Computed values

orthorhombic Mo4Cu3Pt (Fmm2), at the lattice parameters of Mo4Ir3Pt / HSE / computed band gap 0.00 eV
cubic FeTaF6 (Fm-3m), +1% [001] uniaxial strain / r²SCAN (remark: doubtful: the run may have ended in a false, metastable or unconverged electronic or spin state) / lowest optical phonon at the zone centre (negative if imaginary) -533.2 cm⁻¹